Simulation summary

We ran r2SCAN on a neutral vacant Se site (3-fold site) in Mo6BiSe8 (R-3, No. 148) (30-atom cell) and found that its mean outward shift of the defect site's first shell of neighbours is -0.015 Å and its largest shift of a host atom is 0.106 Å.

We ran r2SCAN on a neutral vacant Ir site in Ti2IrGe2 (P4/mnc, No. 128) (40-atom cell) and found that its mean outward shift of the defect site's first shell of neighbours is -0.168 Å and its largest shift of a host atom is 0.257 Å.

We ran r2SCAN on a neutral Ge vacancy in Zr2PdGe2 (P4/mbm) (30-atom cell) and found that its mean outward shift of the defect site's first shell of neighbours is -0.047 Å and its largest shift of a host atom is 0.169 Å.

When a neutral vacant Si site (site 2 of 5) in Mo4Ge3Si5 (P4mm, No. 99) (48-atom cell) is calculated with r2SCAN, the mean outward shift of the defect site's first shell of neighbours is -0.019 Å and the largest shift of a host atom is 0.164 Å.

When a neutral vacant In site in copper indium telluride (CuInTe2) (R3m, No. 160) (28-atom cell) is calculated with r2SCAN, the mean outward shift of the defect site's first shell of neighbours is -0.226 Å and the largest shift of a host atom is 0.243 Å.

When a neutral Ni vacancy in ScNiAlO4 (Imma) (28-atom cell) is calculated with r2SCAN (remark: not the ground state), the mean outward shift of the defect site's first shell of neighbours is 0.168 Å and the largest shift of a host atom is 0.215 Å.

When a neutral vacant As site (next to 3 Ga and 1 In) in In5Ga2P5As2 (Cm, No. 8) (42-atom cell) is calculated with r2SCAN, the mean outward shift of the defect site's first shell of neighbours is -0.153 Å and the largest shift of a host atom is 0.707 Å.

When a neutral vacant Ti site in Ti2MoAl (P4/mmm, No. 123) (32-atom cell) is calculated with r2SCAN, the mean outward shift of the defect site's first shell of neighbours is -0.063 Å and the largest shift of a host atom is 0.132 Å.

When a neutral Ta-on-W antisite in TaWMo2 (P4/mmm) (32-atom cell) is calculated with r2SCAN, the mean outward shift of the defect site's first shell of neighbours is 0.019 Å and the largest shift of a host atom is 0.019 Å.

We ran r2SCAN on a neutral Sn-on-Mg antisite (next to 3 Mg, 1 Sn and 12 Zn) in Mg3Zn8Sn (P3m1) (36-atom cell) and found that its mean outward shift of the defect site's first shell of neighbours is 0.038 Å and its largest shift of a host atom is 0.070 Å.

We ran r2SCAN on a neutral Ge-on-Ni antisite (site 2 of 3) in Ru3Pd2Ni3Ge8 (Pm, No. 6) (32-atom cell) and found that its mean outward shift of the defect site's first shell of neighbours is 0.154 Å and its largest shift of a host atom is 0.222 Å.

When a neutral vacant Rh site in ScRhIn5 (P4/mmm, No. 123) (28-atom cell) is calculated with r2SCAN, the mean outward shift of the defect site's first shell of neighbours is -0.066 Å and the largest shift of a host atom is 0.067 Å.